DFT results

r2SCAN run on triclinic V₂Ba₂Se₅ (No. 2) finished: formation energy per atom = -1.55 eV atom⁻¹